Computed values

Task: estimate the B3LYP-D4/C-PCM with no outer waters result for [RuF5(H2O)]⁻ in aqueous solution (octahedral triplet, two unpaired electrons).
Answer: length of the shortest Ru–F bond 1.891 Å, length of the longest ruthenium–fluorine bond 1.953 Å and Ru–OH2 bond length 2.074 Å